Simulation summary

Q: What does DFT-PBEsol give for Ca_Mg in Ba-Mg-Ga compound BaMgGa (space group No. 129) (1/8 substitution)?
A: The density of states within about 0.4 eV of the Fermi level is 0.800 states/eV per atom.

Task: estimate the r²SCAN+D3(BJ) result for Be_Sn (site 2 of 2) in tin(IV) sulfide (space group No. 166) (1/12 substitution) (remark: doubtful: a label or description may not fit the structure that was computed).
Answer: mean distance from the doped site to its 6 nearest neighbours 2.397 Å